Computed values

At the PBE0-D3(BJ) level, gaseous Co(iPr-fmd)2 (iPr-fmd: N,N'-diisopropylformamidinato) shows a Co-L bond length (L bound through N) of 2.025 angstrom, an IAO net atomic charge on the central cobalt atom of 1.20 e and a Bader charge of the central Co atom of 1.23 e. According to a collision-limit estimate on CCSD(T)//PBE0-D3(BJ), the gas-phase reaction [GaBr]2 → 2 GaBr (remark: not checked against measurements) has a log10 of the upper limit to the high-pressure-limit rate constant (s⁻¹) at 200 °C of 9.6, a log10 of the upper limit to the high-pressure-limit rate constant (s⁻¹) at 300 °C of 10.8 and a log10 of the upper limit to the high-pressure-limit rate constant (s⁻¹) at 400 °C of 11.6. At the harmonic transition-state theory on r2SCAN+rVV10//rev-vdW-DF2 level, CH2OH(ads) → HCHO(ads) + H(ads) on Si-terminated TaSi2(10-12) (remark: the same calculation in rev-vdW-DF2 missed its lab check on barriers; the surface itself rearranges) shows a log10 of the reverse rate coefficient in s⁻¹ per surface site at 300 °C, for unit coverages of the reacting species of 0.3. At the r2SCAN+rVV10 level, an N atom (in H7NSi3; bonded to 3 Si, and to Ti of the surface) of reacted trisilylamine (split into H8NSi3 (on Si and Ti) and H (on Si and Ti)) on TiSi2(001) (Strukturbericht C54, clean surface) (areal coverage of 0.64 per square nanometer) (remark: the thin slab distorts; the surface is metastable, as it has a lower form; other products may be lower) shows a shortest N–Si bond of 1.73 angstrom, a length of the longest nitrogen–silicon bond of 1.93 angstrom, an adsorbate–substrate bond distance d(N–Ti) of 2.44 angstrom and a height along the surface normal, measured from the adsorbate-free slab's topmost heavy atom of 1.9 angstrom. At the r2SCAN on r2SCAN+rVV10 geometries level, the adsorbed product of the step O-H* + Si(nPr)Cl3 → O-Si(nPr)Cl2* + HCl on hydroxyl-covered (0001) face of alpha-Al2O3 bearing 15.3 bridged OH groups per square nanometre (areal coverage of 0.73 per square nanometer) (remark: the product may have lower forms) shows a ΔE_vac relative to the adsorbate-free surface of 0.70 eV. At the HSE06 at r2SCAN's lattice level, interstitial N in wurtzite GaN in P63mc (charge -1, Cs symmetry, local vibrational mode: the 2nd highest of 5, mostly of atoms other than the defect's N) shows a harmonic frequency ω of 919 1/cm. At the PBE0-D3(BJ)//ωB97X-D3(BJ) level, the gas-phase ion-pair dissociation e⁻ + Ta(SiH3)Cl4 → Ta(SiH3)Cl3⁺ + Cl⁻ + e⁻ (remark: not checked against measurements) shows a thermodynamic energy threshold E_thr at 0 K of 7.47 eV. At the PBEsol ΔSCF on r2SCAN+rVV10 geometries level, a Hf atom (bonded to 4 Cl, and to 3 O of the surface) of intact adsorbed HfCl4 on AlN(0001) with 0.75 ML OH and 0.25 ML H2O together capping every top Al atom (areal coverage of 1.00 per square nanometer) (remark: not checked against measurements; the slab has an unscreened polarization field; the surface is metastable, as it has a lower form; at best metastable, as a reacted form is lower; a bond of the surface opens; less sure for a transition metal in a compound) shows a Hf 4f7/2 binding energy shift relative to Hf bonded to 4 Cl in gas-phase HfCl4 of -2.45 eV.